Simulation summary

monoclinic Pt3TiSi4 (space group Pm, #6), (001) biaxial strain, ε = -2.25% by WC (remark: doubtful: the average over energy may be far from the value at the Fermi level itself, and can even change the other way) => electronic DOS in a window of about ±0.2 eV centered on the Fermi energy 0.562 states/eV per atom
tetragonal MoTiK2O6 (space group P4/mmm, #123) by r2SCAN meta-GGA => electronic DOS in a window of about ±0.2 eV centered on the Fermi energy 0.092 states/eV per atom
trigonal MoHfCN (space group P3m1, #156), (0001) biaxial strain, ε = -3.6% by optB86b-vdW => electronic DOS in a window of about ±0.2 eV centered on the Fermi energy 0.807 states/eV per atom, avg. Fermi velocity vF 2.901 10⁵ m/s
Ru3Al2 (space group P-6m2) by DFT-LDA (remark: doubtful: the average over energy may be far from the value at the Fermi level itself, and can even change the other way) => electronic DOS in a window of about ±0.2 eV centered on the Fermi energy 1.208 states/eV per atom
orthorhombic GeTeSe4 (space group Cmmm, #65), pressurized to 1.5 GPa by optB86b-vdW => electronic DOS in a window of about ±0.2 eV centered on the Fermi energy 0.577 states/eV per atom
monoclinic Pt4GeSi3 (space group Pm, #6), (010) biaxial strain, ε = -0.5% by DFT (PBEsol) => electronic DOS in a window of about ±0.2 eV centered on the Fermi energy 0.229 states/eV per atom, strain-induced change in total energy 0.533 meV/atom, mean biaxial stress (tension positive) -1.038 GPa
L12 Ag3Mg by PBEsol+SOC => electronic DOS in a window of about ±0.2 eV centered on the Fermi energy 0.286 states/eV per atom, avg. Fermi velocity vF 12.51 10⁵ m/s
hexagonal AlNiMn (space group P6_3/mmc, #194), under uniaxial strain of +2% in the [1-100] direction by WC => electronic DOS in a window of about ±0.2 eV centered on the Fermi energy 0.660 states/eV per atom, DOS spin polarization near EF -38.56 %, largest atomic spin magnetic moment 2.857 Bohr magnetons